N diffusion along the coincidence interface of Ir(111) with O-terminated α-quartz SiO2(0001), matched at 13:4 surface cells, rotated by 13.9°, SiO2 strained by -0.4% and -0.4% / r2SCAN meta-GGA (remark: this method missed its lab check; an idealized interface; some host atoms leave their sites in the lowest form) / N_i migration barrier, [-101] direction: 1.74 eV / N_i migration barrier, [1-21] direction: 1.74 eV